First-principles data

Compound & Space group & System & Theory & Remark & Magnetic moment [μB per atom] \\
\hline
MnCoV4O12 & C2 & - & PBE+U & - & 0.11 \\
CeLaTe6 & - & two-dimensional (2D) nanosheet & DFT-r2SCAN & - & 0.10 \\
Ba2FeNbO6 & P4/mmm & -3% biaxial strain in the (110) plane & r2SCAN+rVV10 & not the ground state & 0.47 \\
TaTi2VO8 & Cm & - & PBE0 & - & 0.17 \\
Hf2TiVN4 & P2/m & - & SCAN & - & 0.21 \\
FeSb2 & Pnnm & on the lattice of RuSb2 & DFT-PBE & - & 0.27 \\
Mn2Co4GeSb & R-3m & -1% biaxial strain in the (0001) plane & DFT-PBEsol & - & 1.34 \\
Mg2Co3Cu3C2 & P-4m2 & on the lattice of Mg2Co3Pt3C2 & DFT-PBEsol & - & 0.09 \\